DFT results

tetragonal Hf4 Mg1 N5 (space group I4/m)
functional: DFT-PBEsol
ΔH<sub>f</sub>: -1.78 eV atom⁻¹

monoclinic O1 Ti4 Zn2 (space group C2/m)
functional: DFT-PBEsol
ΔH<sub>f</sub>: -0.93 eV atom⁻¹

hexagonal Ge3 Zr5 (space group P6<sub>3</sub>/mcm)
functional: DFT (r2SCAN)
ΔH<sub>f</sub>: -0.87 eV atom⁻¹

HgCd2S3 (space group Cmc21)
functional: DFT (r2SCAN)
ΔH<sub>f</sub>: -0.61 eV atom⁻¹

cubic Ir1 Mo1 Ti2 (space group Fm-3m)
functional: DFT (r2SCAN)
ΔH<sub>f</sub>: -0.68 eV atom⁻¹

cubic Co3 Ir1 (space group Pm-3m)
functional: DFT (r2SCAN)
ΔH<sub>f</sub>: 0.02 eV atom⁻¹

trigonal Al1 N1 O1 Zn1 (space group P3m1)
functional: DFT (r2SCAN)
ΔH<sub>f</sub>: -1.69 eV atom⁻¹

CdIn4I6 (space group P4/mnc)
functional: DFT (r2SCAN)
ΔH<sub>f</sub>: -0.59 eV atom⁻¹

orthorhombic Fe6 Mn1 Sn1 (space group Cmmm)
functional: DFT (r2SCAN)
ΔH<sub>f</sub>: 0.12 eV atom⁻¹

cubic Ba3 In4 Pt4 (space group I-43m)
functional: DFT (r2SCAN)
ΔH<sub>f</sub>: -0.78 eV atom⁻¹

trigonal Cl6 Li2 Te1 (space group P-31m)
functional: r²SCAN+rVV10
ΔH<sub>f</sub>: -1.34 eV atom⁻¹

trigonal Ba1 Co1 O2 (space group P3<sub>1</sub>21)
functional: r²SCAN+U+rVV10
ΔH<sub>f</sub>: -2.08 eV atom⁻¹

orthorhombic Al1 Fe1 Zr1 (space group Amm2)
functional: DFT (r2SCAN)
ΔH<sub>f</sub>: -0.40 eV atom⁻¹

As16Te3 (space group R-3m)
functional: r²SCAN+rVV10
ΔH<sub>f</sub>: 0.03 eV atom⁻¹

rhombohedral Ba2 Cl1 Cu1 O2 (space group R-3m)
functional: hybrid DFT (HSE06)
ΔH<sub>f</sub>: -2.24 eV atom⁻¹

monoclinic La5 Te7 (space group C2/m)
functional: r²SCAN+rVV10
ΔH<sub>f</sub>: -1.83 eV atom⁻¹

D023-ZrGa3 (space group I4/mmm)
functional: vdW-DF-cx
ΔH<sub>f</sub>: -0.54 eV atom⁻¹

tetragonal BST50 (space group I4mm)
functional: r²SCAN+rVV10
ΔH<sub>f</sub>: -3.50 eV atom⁻¹

orthorhombic Pd1 Si1 Zr1 (space group Pnma)
functional: DFT (r2SCAN)
ΔH<sub>f</sub>: -1.04 eV atom⁻¹

antiperovskite Y<sub>3</sub>TlC (space group Pm-3m)
functional: DFT (r2SCAN)
ΔH<sub>f</sub>: -0.64 eV atom⁻¹

tetragonal Ag1 Cu2 Nb1 Se4 (space group P-42m)
functional: DFT (r2SCAN)
ΔH<sub>f</sub>: -0.58 eV atom⁻¹

Gd3Ga5O12 (space group Ia-3d)
functional: DFT (r2SCAN)
ΔH<sub>f</sub>: -2.77 eV atom⁻¹

Ag3PSe4 (space group I-42m)
functional: r²SCAN+rVV10
ΔH<sub>f</sub>: -0.11 eV atom⁻¹

monoclinic As1 Sc3 Te1 (space group P2<sub>1</sub>/m)
functional: r²SCAN+rVV10
ΔH<sub>f</sub>: -1.19 eV atom⁻¹

tetragonal Ge1 S3 Y4 (space group I4/mmm)
functional: DFT (r2SCAN)
ΔH<sub>f</sub>: -2.04 eV atom⁻¹

monoclinic Cu1 Ni9 Ta2 (space group C2/m)
functional: DFT (r2SCAN)
ΔH<sub>f</sub>: -0.12 eV atom⁻¹

scheelite-type praseodymium arsenate
functional: DFT (r2SCAN)
ΔH<sub>f</sub>: -2.56 eV atom⁻¹

orthorhombic Al1 Er1 Mn1 (space group Imma)
functional: DFT (r2SCAN)
ΔH<sub>f</sub>: -0.40 eV atom⁻¹

orthorhombic ordered Mg<sub>0.4</sub>Cd<sub>0.6</sub>Se (space group Cmc2<sub>1</sub>)
functional: r²SCAN+rVV10
ΔH<sub>f</sub>: -1.02 eV atom⁻¹

cubic Ag2 Ga1 Zn1 (space group Fm-3m)
functional: DFT (r2SCAN)
ΔH<sub>f</sub>: 0.04 eV atom⁻¹

tetragonal Mo7 Nb9 (space group P4/mmm)
functional: DFT (r2SCAN)
ΔH<sub>f</sub>: -0.12 eV atom⁻¹

orthorhombic Ba1 Ga4 Sr2 (space group Immm)
functional: DFT (r2SCAN)
ΔH<sub>f</sub>: -0.51 eV atom⁻¹